Formula, Space group, Method, max. principal BEC of Ti [e]
orthorhombic Ba2MnTiO5, No. 46, derived from Berry phases for the Born charges (r2SCAN+U), 6.03
orthorhombic Mn2TiO4, No. 74, derived from Berry phases for the Born charges (r2SCAN+U), 6.52